Calculated properties

1. unsupported 6-cation-layer Hf0.5Zr0.5O2 (100) slab cleaved from the monoclinic P21/c phase, Hf and Zr in alternate planes, bare: LDA on r²SCAN+rVV10 geometries (remark: not checked against measurements) surface formation energy (mean of both faces) 1.92 J/m², relative energy ΔE referenced to monoclinic P21/c bulk 547.3 meV per cation, magnitude of the vacuum-level offset between the two faces 0.00 eV
2. freestanding (111)-oriented film of cubic HfO2 (P-43m, 4 cation layers thick), bare, held to its symmetry: one-shot HSE06 on r²SCAN+rVV10 orbitals and geometries (remark: not checked against measurements; keeps its phase only while its symmetry is held) surface formation energy (mean of both faces) 1.12 J/m², relative energy ΔE referenced to monoclinic P21/c bulk 574.1 meV per cation